First-principles data

PBEsol+D3(BJ) gives CdZnTe2 (R3m) (+6.75% shear strain between [1-100] and [0001]) a calculated smallest direct gap of 0.755 eV.
r2SCAN+D3(BJ) predicts that cubic BaSrSi₄ (F4̄3m, cubic) has a calculated smallest direct gap of 0.783 eV.
hybrid DFT (HSE06) predicts that hexagonal perovskite Ba₅Ta₄O₁₅ (uniaxial [11̄00] strain of +1.6%, laterally clamped) has a calculated smallest direct gap of 4.650 eV, an energy relative to the unstrained cell of 2.726 meV/atom and a uniaxial stress, positive in tension of 3.710 GPa.
evGW0@PBEsol gives hexagonal CaCdNH (P6₃mc, hexagonal) a calculated smallest direct gap of 2.160 eV.